First-principles data

Crystal, System, Theory, Remark, "Core-level C 1s binding-energy shift (relative to C bonded to 2 H and 2 C in gaseous BuOH, 1.52 and 1.52 Å from its heavy neighbours) [eV]"
"surface of dried amorphous SiO₂, with exposed Si atoms under strain and 1.4 free OH per square nanometre", "C atom (bonded to 2 H and 2 C; C-C 1.52 to 1.53 Å) of intact adsorbed BuOH, coverage 0.69 × 10¹⁴ cm⁻²", PBEsol ΔSCF on r²SCAN+rVV10 geometries, "not checked against measurements; one small patch, and a learned potential made the glass; the surface is metastable, as it has a lower form", 0.29